[GGA-PBEsol] copper germanate (CuGeO3), neutral Cu monovacancy (VCu) in a sheet, supercell of 30 atoms (remark: not the ground state; doubtful): electron affinity = 6.8 eV
[GGA-PBEsol] Ba2AuP in Fm-3m, (110) surface, 16.5 Å film: electron affinity = 2.5 eV
[GGA-PBEsol] MgMnF4(001) in C2/c, film 5.5 angstroms in thickness: electron affinity = 3.0 eV
[r²SCAN] RhSbS3, 2D form: electron affinity = 4.8 eV
[vdW-DF2] CaV3O8(110) in C2/m, film 9.3 angstroms in thickness: electron affinity = 5.2 eV
[r2SCAN+D3(BJ)] PtNiS4 in P2/m, sheet, 2 layers: electron affinity = 5.6 eV
[r²SCAN] BaSr3Sb2O(100) in I4mm, film 9.9 angstroms in thickness: electron affinity = 2.0 eV
[GGA-PBEsol] K3NbO2S2(110) in Fmm2, film 6.9 angstroms in thickness: electron affinity = 2.2 eV
[r2SCAN+D3(BJ)] NdBr3 in Cmcm, sheet, 2 layers: electron affinity = 6.1 eV
[mBEEF] platinum disulfide (PtS2), neutral S monovacancy (VS) in a sheet, supercell of 36 atoms (remark: doubtful): electron affinity = 5.1 eV
[r²SCAN] Cd3S2Se(010) in Cc, film 10.9 angstroms in thickness: electron affinity = 4.3 eV
[r²SCAN] NaBC in P63/mmc, (11-20) surface, 4.2 Å film: electron affinity = 2.5 eV
[HSE06] Ta3O7F in Cmmm, (010) surface, 10.7 Å film: electron affinity = 2.7 eV
[HISS+SOC] Sr5O4(001) in I4/m, film 10.4 angstroms in thickness: electron affinity = 1.6 eV
[PBEsol+D3(BJ)] In2SeS(110) in Pmn21, film 3.8 angstroms in thickness: electron affinity = 4.6 eV
[r²SCAN] Ca3W2N6(101) in I4/mmm, film 7.6 angstroms in thickness: electron affinity = 3.2 eV
[rVV10] TiS2I2 in C2/m, 2D form, 2 layers thick: electron affinity = 5.2 eV
[HSE06] MgCdSeTe(010) in Cc, film 8.8 angstroms in thickness: electron affinity = 3.5 eV
[r²SCAN] GeSc2Te4(100) in I-4m2, film 5.8 angstroms in thickness: electron affinity = 4.1 eV
[WC] Ba4AsBr5(100) in Immm, film 9.7 angstroms in thickness: electron affinity = 2.0 eV
[optB88-vdW] Hf2Pt3S7Se3 in Cm, 2D form, 2 layers thick (remark: doubtful): electron affinity = 4.8 eV
[HISS] InGaSTe, neutral Te-on-S antisite (TeS) in a sheet, supercell of 36 atoms (remark: doubtful): electron affinity = 3.9 eV
[BLYP] MgZnS2(110) in I-42d, film 3.9 angstroms in thickness: electron affinity = 2.6 eV
[optPBE-vdW] Cs2TlVSe4(100) in I-42m, film 12.7 angstroms in thickness: electron affinity = 4.0 eV